First-principles data

A neutral Be vacancy defect in chalcopyrite BeSiP2 was studied in r2SCAN with the RPA's correction, where its beryllium vacancy energy E_vac with the random-phase approximation (RPA) correction equals 4.24 eV.